Simulation summary

Within r2SCAN+rVV10, cubic Cs2TlAsBr6 (Fm-3m, No. 225) is found to have a mean atomic volume of 37 A^3/atom.

hexagonal ordered Zr0.5Ti0.5Ni3 (P6_3/mmc, No. 194) was studied in r2SCAN, where its mean atomic volume equals 12 A^3/atom.